Computed values

Mg-doped wurtzite ZnO with Mg on 41.7% of cation sites, stress-free, Zn$_{28}$Mg$_{20}$O$_{48}$ SQS supercell, one configuration by LDA (remark: not checked against measurements) -> v$_{L}$ along c at constant D 6.98 km/s
single gas-phase pair of neutral Te and Ir atoms, for the lowest state found, signed by the polarity of the iridium end by scalar-relativistic r²SCAN -> dipole moment at R = 0.9 Å -3.41 D, dipole moment at R = 1 Å -2.44 D, dipole moment at R = 1.1 Å -1.39 D, dipole moment at R = 1.2 Å -0.70 D, dipole moment at R = 1.3 Å -1.38 D, dipole moment at R = 1.4 Å -0.76 D
a free-standing (011) film of 3 cation layers cut from monoclinic (P21/c) ZrO2, bare by r²SCAN+rVV10 (remark: not checked against measurements) -> surface stress along the 5.13 Å cell edge (tensile positive) -0.36 N/m, surface stress τ transverse to the 5.13 Å unit-cell edge (τ > 0 tensile) 3.96 N/m, surface shear stress magnitude along the 5.13 Å cell vector 0.32 N/m
CH$_{2}$CN* → CHCN* + H* on Ni(111) by harmonic transition-state theory on rev-vdW-DF2 (remark: this method missed its lab check on barriers) -> log10 of the forward rate constant in s⁻¹ at 200 °C 4.7, log10 of the forward rate constant in s⁻¹ at 300 °C 6.1, log10 of the forward rate constant in s⁻¹ at 400 °C 7.1, common logarithm of the rate constant of the back reaction in s⁻¹ per site, at 300 °C and unit coverages 6.6